{"compound": "purple gold (AuAl2)", "method": "GGA-PBE", "density of states N(E) averaged over approximately EF ± 0.2 eV [states/eV per atom]": 0.306, "⟨vF⟩ [10⁵ m/s]": 11.07, "VRH shear modulus G [GPa]": 38.17, "isotropic Young's modulus in the Voigt–Reuss–Hill (VRH) scheme [GPa]": 101.8, "C11 [GPa]": 138.1, "C12 [GPa]": 83.22}
{"compound": "Sb2RuFeO6", "space_group": "R3", "method": "GGA-PBE", "density of states N(E) averaged over approximately EF ± 0.2 eV [states/eV per atom]": 0.710, "largest atomic spin magnetic moment [Bohr magnetons]": 3.658}